We ran r²SCAN on Ru2B (space group P-3m1) and found that its spontaneous magnetization is 0.00 T and its absolute value of the spin polarization at EF is 0.00 %.
We ran r²SCAN on alpha-Co2Si and found that its spontaneous magnetization is 0.57 T, its absolute value of the spin polarization at EF is 29 % and its energy of the lowest non-ferromagnetic order relative to the ferromagnetic state is 16 meV per magnetic atom.
We ran r2SCAN+U on TiMnSr2O6 (space group Fm-3m) and found that its spontaneous magnetization is 0.00 T.
When Ba12Sm4Co5Al3O30 (space group P1) is calculated with r²SCAN (remark: 4f moments left out; the magnetic order is undecided), the spontaneous magnetization is 0.11 T and the energy of the lowest non-ferromagnetic order relative to the ferromagnetic state is -3 meV per magnetic atom.